[DFT-PBE] GeIn₂MgO₆ (P6̄m2), P = 16 GPa: cell parameter along the c axis = 11.34 Å, density ρ = 6.269 g/cm³, avg. NN distance rNN = 1.926 Å, mean bond length between the Mg site and its 3 nearest neighbours = 1.949 Å
[DFT-PBE] RbAgAu6S4 (Cm) (remark: doubtful): b lattice parameter = 4.493 Å